Computed values

At the DFT-HSE06 level, a (10-11) film of MgAg3Ga3 (about 13 Å thick (on the ordered crystal's own axes), with Li for the outermost Ag) shows a work function φ of 3.6 eV.

At the r²SCAN+SOC level, the (11-20) face of iridium silicide Ir3Si2 [P-3m1] (4.0 Å thick film) shows a work function φ of 5.2 eV.

According to SG4, a (001) film of Au4Ag3In2 (about 8 Å thick (on the ordered crystal's own axes), with Sn for the outermost Ag) has a work function φ of 4.5 eV.

At the DFT-PBEsol level, the (110) face of Y-Ni-Zn compound Y2NiZn [P4/mmm] (9.7 Å thick film) shows a work function φ of 3.3 eV.